First-principles data

With GGA-PBEsol, we obtain for ordered Ta0.5Nb0.5Te4 (space group P422) (remark: doubtful: the cell and its end members may not have kept one structure) a ΔE_mix vs. P4/mcc TaTe4 and P4/mcc NbTe4 of -0.856 meV per atom.